{"compound": "tetragonal (P4mm) PbTiO₃(001) sandwiched between short-circuited Pt(001) electrodes", "system": "21 cation planes thick, ending in PbO, fcc Pt strained to fit the film, abrupt single-domain model, at the interface that the polarization points toward", "method": "r2SCAN+rVV10", "remark": "not checked against measurements", "areal density of Pb(film)–Pt(electrode) contacts [per nm²]": 6.6, "shortest distance from a film lead atom to an electrode platinum atom [angstrom]": 2.66, "average Pb(film)–Pt(electrode) bond length [angstrom]": 2.66}